formula	symmetry	case	theory	remark	result
Ti6CoPt	I4/mmm	-1% equibiaxial strain in (001)	r2SCAN	doubtful: the average over energy may be far from the value at the Fermi level itself, and can even change the other way	average DOS within approximately ±0.2 eV of the Fermi level 1.136 states/eV per atom
ZnAs2Te	R3m	-	rev-vdW-DF2	-	me* 0.20 mₑ
InSb	Cmcm	-	LDA	-	average DOS within approximately ±0.4 eV of the Fermi level 0.413 states/eV per atom
C7H6P2	P21	-	PET-OMAD-S+D3(BJ) (machine-learned potential)	-	mean atomic volume 10.8 A^3/atom